Computed values

polar orthorhombic ZrO2 by DFT (r2SCAN) -> static dielectric constant ε0 25.8; vs experimental value: ZrO2 (phase not stated): static permittivity = 25 (gate dielectric)
GaBC [P-6m2, hexagonal] by DFT (PBE) -> average volume per atom 11.0 Å^3/atom
antifluorite Li2Te [Fm-3m, cubic], 1 GPa by GW (G0W0@PBE) -> calculated bandgap 3.69 eV
Mo2S3Se [P-3m1, trigonal], (0001) plane strained biaxially by +1% by GFN1-xTB (tight binding) (remark: doubtful: it relaxed to a cell whose proportions differ from the given one's by over 8%) -> average volume per atom 18.8 Å^3/atom